Simulation summary

DD-r2SCAN gives Sc on Hf's site next to Y on Hf's site in monoclinic HfO2 (space group P21/c) (in its lowest form at each charge) (remark: the pair may not be bound; its two charges lie on unlike sites or axes; not checked against measurements) a transition level ε(0/-2) measured from the VBM of 1.52 eV, a d(E_T − E_V)/dp, 0/-2 level of 3 meV/GPa and a pressure coefficient of E_C − ε(0/-2) of 5 meV/GPa.